VASP (PBE) gives Ge(111) with 1/3 ML each of As, Cl and F under +3% strain (remark: counted from the hydrogen-terminated face) an induced surface stress Δσ_s of 0.454 N/m.
PBEsol predicts that Si(111) with mixed Br/Cl/NC termination (1/3 ML each) (remark: counted from the hydrogen-terminated face) has an induced surface stress Δσ_s of -0.253 N/m.